With r2SCAN+rVV10, we obtain for a Cl atom (bonded to 3 W of the surface) of the adsorbed product of the step SiH2Cl2 → SiH2Cl* + Cl* on bare W(110) surface (adsorbed at a surface density of 0.88 × 10¹⁴ per cm²) (remark: the product may have lower forms) a shortest adsorbate–surface Cl–W distance of 2.50 angstrom, a longest Cl–W bond length to the surface of 2.57 angstrom and a vertical offset Δz from the highest non-H atom of the pre-adsorption surface of 1.9 angstrom.